Calculated properties

Task: estimate the r2SCAN meta-GGA result for tetrapalladium sulfide (Pd₄S) in P4̄2₁c.
Answer: imaginary part of the interband dielectric function at 3 eV 13 and imaginary part of the interband dielectric function at 5 eV 7.3

Q: What does r2SCAN meta-GGA give for Ag₂GaS₃ in Imm2?
A: The imaginary part of the interband dielectric function at 3 eV is 1.5 and the imaginary part of the interband dielectric function at 5 eV is 6.8.